DFT results

Q: What does HSE give for RbAgCoBr5 [C2/c, #15]?
A: The computed band gap is 0.87 eV.

Task: estimate the HSE result for MgGa2Te2Se2 [P1, #1].
Answer: computed band gap 2.48 eV

Task: estimate the HSE result for (NO2)ClO4 [C2/c, #15].
Answer: computed band gap 3.85 eV

Q: What does r²SCAN give for Sr2CuAu6Sn [C2/m, #12]?
A: The computed band gap is 0.00 eV.

Task: estimate the r²SCAN result for Ca7Sn2GeN2 [Cmmm].
Answer: computed band gap 0.00 eV

Q: What does r²SCAN give for LaScSe2 [R3m, #160]?
A: The computed band gap is 0.00 eV.

Task: estimate the HSE result for BaSrTeS [R3m].
Answer: computed band gap 2.33 eV

Q: What does HSE give for SbP3O9 [C2221, #20]?
A: The computed band gap is 6.02 eV.

Task: estimate the HSE result for C8H16BrCoN4O5 [P21/m, #11].
Answer: computed band gap 3.12 eV

Task: estimate the r²SCAN result for YPd15In4 [P4/mmm].
Answer: computed band gap 0.00 eV

Q: What does HSE give for TlScGeSe3 [P21/m, #11]?
A: The computed band gap is 1.36 eV.

Q: What does HSE give for KLiTiN2 [C2/m]?
A: The computed band gap is 2.99 eV.